Simulation summary

| Formula | Space group | System | Method | Remark | Ionization potential (IP) [eV] | lab value |
|---|---|---|---|---|---|---|
| ordered AlP₀.₅As₀.₅ | R3m | (112̄0) surface plane, t_film = 4.0 Å | PBE | - | 5.84 | - |
| TiPI | P3m1 | 2D slab, 1 ML | r²SCAN | doubtful | 4.85 | - |
| ordered Sb₂Se₁.₅Te₁.₅ | C2/m | 2D slab, 2 layers thick | HSE06 | - | 5.12 | - |
| ScCu₃In₂O₆ | C2/m | (010) surface plane, t_film = 9.8 Å | r2SCAN+D3(BJ)-ATM | - | 4.34 | - |
| altaite (PbTe) | - | (001) surface plane, t_film = 16.1 Å | HSE06 | - | 4.80 | PbTe (Fm-3m): ionisation energy = 5 eV (photoemission threshold) |
| CoAlO₃ | R3̄ | (0001) surface plane, t_film = 12.9 Å | TPSS | - | 6.13 | - |
| tetragonal HfO₂ | - | (100) surface plane, t_film = 9.0 Å | PBEsol | - | 5.11 | - |
| GaBi | - | slab cut parallel to the (110) plane, roughly 9 Å in thickness, outermost Bi sites occupied by Sb | PBE | - | 4.23 | - |